Calculated properties

compound; functional; remark; Zr-O distance in the transition state (breaking bond) [Å]; magnitude of the transition state's imaginary frequency (rigid slab) [cm-1]; net Bader charge on the adsorbate in the transition state [e]; zero-point correction to the forward barrier [eV]
Zr(CH3O)(CH3)* → Zr(CH3)* + CH3O* on the Si-terminated ZrSi2(021) surface (c < a < b); rev-vdW-DF2; the barrier may be too low, as DFT didn't follow the whole path; 3.12; 56; 0.16; -0.03